Simulation summary

## Ba-Ir-In compound BaIrIn₄ (space group Pmma)
HISS results
electronic density of states near the Fermi level (within about 0.4 eV): 0.262 states/eV per atom

## PdAgO₃ (palladium silver oxide) (space group Cmmm), substitutional nitrogen on the oxygen site (NO) (3-fold site), 1 in every 18 substituted
DFT (LDA) results
electronic density of states near the Fermi level (within about 0.4 eV): 0.382 states/eV per atom

## Mn-Co-Pt-Ni compound Mn₂CoPtNi₈ (space group P2/m), substitutional aluminum on the nickel site (AlNi) (site 2 of 5), dopant: Al, 12.5%
DFT-r2SCAN results
electronic density of states near the Fermi level (within about 0.4 eV): 0.718 states/eV per atom
degree of spin polarisation around EF: -48.42 %
cell spin magnetic moment: 13.85 μB
largest atomic spin magnetic moment: 3.653 μB

## ScPd₆Sb (scandium palladium antimonide) (space group P4/mmm), neutral scandium vacancy (VSc), 32-atom simulation cell
N12 results
electronic density of states near the Fermi level (within about 0.4 eV): 0.513 states/eV per atom

## HfNbSeTe₃ (space group Pm)
HSE06+D3(BJ) results
electronic density of states near the Fermi level (within about 0.4 eV): 0.400 states/eV per atom

## Zr10Ga6C (space group P-31m)
DFT-HSE06 results
electronic density of states near the Fermi level (within about 0.4 eV): 0.578 states/eV per atom

## Ca-Mg-Al compound CaMgAl₄ (space group F4̄3m), substitutional cadmium on the aluminum site (CdAl), dopant: Cd, 3.12%
DFT-HSE06 results
electronic density of states near the Fermi level (within about 0.4 eV): 0.426 states/eV per atom

## WMo3S2Te6 (space group Pm), Nb substituting for Mo (site 3 of 3), 1 in 6
HSE06+D3(BJ) results
electronic density of states near the Fermi level (within about 0.4 eV): 0.183 states/eV per atom

## Ta-Ti-Pt compound Ta₂Ti₃Pt₃ (space group Cmmm)
DFT-PBEsol results
electronic density of states near the Fermi level (within about 0.4 eV): 1.000 states/eV per atom
ΔE_mix vs. Cmmm Ta₅Pt₃ and Cmmm Ti₅Pt₃: 4.005 meV per atom

## Sr4GaSi3 (space group Pmm2), Al substituting for Si (site 1 of 3), 1 in 12
DFT-PBEsol results
electronic density of states near the Fermi level (within about 0.4 eV): 0.456 states/eV per atom

## Si4C3Ge (space group Amm2)
DFT-PBEsol results
electronic density of states near the Fermi level (within about 0.4 eV): 0.114 states/eV per atom

## Fe11Si5 (space group Pm-3m)
DFT-r2SCAN results
electronic density of states near the Fermi level (within about 0.4 eV): 0.720 states/eV per atom
degree of spin polarisation around EF: -10.93 %
largest atomic spin magnetic moment: 2.828 μB